- trigonal CuNi2InSb (P3m1): PBEsol near-Fermi-level density of states (DOS, window half-width ≈ 0.2 eV) 0.361 states/eV per atom, isotropic shear modulus μ (Hill approximation) 52.64 GPa, modulus of elasticity (Hill average) 139.2 GPa, elastic stiffness constant C11 213.6 GPa, elastic stiffness constant C12 125.2 GPa, elastic stiffness constant C13 72.49 GPa
- L12 TiPd3 (Pm-3m), -3% biaxial strain in the (111) plane: optPBE-vdW near-Fermi-level density of states (DOS, window half-width ≈ 0.2 eV) 0.623 states/eV per atom, avg. Fermi velocity vF 2.081 10⁵ m/s, strain energy 34.38 meV atom⁻¹, average in-plane stress (σxx + σyy)/2 (tensile > 0) -12.86 GPa